{"compound": "Sc2Zn3In3", "space_group": "Pmmm", "method": "MS-PBEl", "remark": "doubtful: it includes the strain energy of another functional's geometry", "ΔE_f [eV atom⁻¹]": -0.35}